First-principles data

F6FeGaRb in P312 (under +1.2% shear between [0001] and [1-100]) was studied in PBE0 (remark: doubtful: the cells may differ in a second way, such as a distortion that only some of them made, so their differences needn't come from the stated change), where its calculated VBM–CBM gap equals 4.35 eV. Within HSE06 hybrid DFT, Cd6S2Se3Te in Cm ((001) biaxial strain, ε = -1.6%) is found to have a calculated VBM–CBM gap of 1.20 eV. Within DFT-LDA, C4H5BrN2O in P-1 (biaxially strained by -3% in the (001) plane, cell otherwise fixed) is found to have a calculated VBM–CBM gap of 3.69 eV. Within HSE06 hybrid DFT, STe2Zn3 in C222 is found to have a calculated VBM–CBM gap of 1.20 eV.